First-principles data

r2SCAN+rVV10 gives Co(CO)3(NO) on clean Ru(0001) (coverage 0.99 × 10¹⁴ cm⁻², molecular state) (remark: partly dissociated, with a bond stretched by over 18%) a total Bader charge summed over the adsorbate atoms, net of nuclear charge of -1.60 e and a change in work function on adsorption (ΔΦ) of 0.36 eV.
rev-vdW-DF2 gives MoO2I adsorbed on Mo(110) precovered with 8.9 C per nm² (1.12 nm² cell) (remark: the surface itself rearranges; the layer rearranges into a higher form than its reference, and a lower one may exist; the layer has a lower arrangement that the search missed; may include a further rebuilding of the surface) a q_Bader(ads) of -1.20 e, a ΔΦ_ads of -0.04 eV and an upper end of the adsorbate's harmonic vibrational spectrum of 578 1/cm.